DFT results

RbAu in Pm-3m, Zn substituting for Au, 1 in 16 by RPBE+D3 (remark: doubtful: it includes the strain energy of another functional's geometry) => substitution energy 0.46 eV
TiHfCN in P4mm, O substituting for N (next to 1 Hf and 5 Ti), 1 in 8 by DFT-r2SCAN => substitution energy -1.76 eV
Si$_3$C in Imm2, B incorporated on the Si sublattice (site 3 of 3), 1 out of 24 by PET-OMat-S (machine-learned potential) => substitution energy 0.89 eV
C15 HfMo$_2$, Zn incorporated on the Mo sublattice, 1 out of 16 by PET-OMat-S (machine-learned potential) => substitution energy 0.39 eV
WMo$_3$N$_4$ in P$\bar{3}$m1, C incorporated on the N sublattice (next to 3 Mo and 3 W), 1 out of 16 by LAK (remark: doubtful: it includes the strain energy of another functional's geometry) => substitution energy 0.15 eV
WMoSe$_2$S$_2$ in P$\bar{6}$m2, vanadium incorporated on the W sublattice, 1 out of 4 by DFT-PBE (remark: doubtful: it includes the strain energy of another functional's geometry) => substitution energy -0.21 eV
Mg2CdZnS4 in R3m, Sb substituting for S (next to 1 Mg and 3 Zn), 1 in 16 by DFT-r2SCAN => substitution energy 3.23 eV
CdInAlO4 in R3m, Ge substituting for Al, 1 in 4 by PET-OMAD-S (machine-learned potential) => substitution energy 3.63 eV
BaAg$_2$SnS$_4$ in I222, Sb incorporated on the Sn sublattice, 1 out of 4 by SevenNet-0 (machine-learned potential) => substitution energy 0.84 eV
GeSi3O8 in Cmmm, P substituting for O (site 1 of 3), 1 in 16 by SevenNet-l3i5 (machine-learned potential) (remark: doubtful: it relaxed to a cell whose proportions differ from the given one's by over 8%) => substitution energy 8.15 eV
sulvanite Cu$_3$VS$_4$, Ti incorporated on the vanadium sublattice, 1 out of 4 by MACE-MPA-0 (machine-learned potential) => substitution energy -0.74 eV
MgO in Fm-3m, Bi substituting for Mg, 1 in 16 by WC (remark: doubtful: it includes the strain energy of another functional's geometry) => substitution energy 8.62 eV
NbSiC$_2$ in P3m1, Zr incorporated on the Nb sublattice, 1 out of 9 by SevenNet-l3i5 (machine-learned potential) => substitution energy -0.28 eV
Ga4AsPSb2 in Pm, Se substituting for P, 1 in 4 by DFT-r2SCAN => substitution energy 0.42 eV
InGa$_5$P$_3$As$_3$ in Pm, Sn incorporated on the P sublattice (site 2 of 3), 1 out of 6 by PET-OMat-S (machine-learned potential) => substitution energy 1.56 eV
NbVO$_5$ in Cm, Hf incorporated on the Nb sublattice, 1 out of 4 by DFT-r2SCAN (remark: doubtful) => substitution energy 0.15 eV
Sn$_2$S$_3$Te in Ima2, Cl incorporated on the S sublattice (site 1 of 2), 1 out of 12 by DFT-r2SCAN => substitution energy -0.60 eV
Ag$_2$ClBr in P3m1, Ni incorporated on the Ag sublattice (next to 1 Br and 3 Cl), 1 out of 18 by DFT-PBEsol => substitution energy 1.14 eV
WMoS$_4$ in P$\bar{6}$m2, vanadium incorporated on the W sublattice, 1 out of 4 by PET-OMat-S+D3(BJ) (machine-learned potential) => substitution energy -0.32 eV
SiGe in P1, As incorporated on the Ge sublattice (site 4 of 4), 1 out of 16 by vdW-DF-C09 (remark: doubtful: it includes the strain energy of another functional's geometry) => substitution energy 0.59 eV
tetragonal SnO, Sb incorporated on the Sn sublattice, 1 out of 16 by DFT (LDA) (remark: doubtful: it includes the strain energy of another functional's geometry) => substitution energy 1.14 eV
Pb$_3$CdTe$_4$ in R$\bar{3}$m, Sb incorporated on the Cd sublattice, 1 out of 4 by RPBE (remark: doubtful: it includes the strain energy of another functional's geometry) => substitution energy 0.90 eV
Ti$_2$HfCN$_2$ in I4/mmm, Pb incorporated on the Ti sublattice, 1 out of 10 by DFT-PBE => substitution energy 7.60 eV
TiMoN2 in P-6m2, Bi substituting for Ti, 1 in 9 by DFT-PBE (remark: doubtful: it includes the strain energy of another functional's geometry) => substitution energy 7.18 eV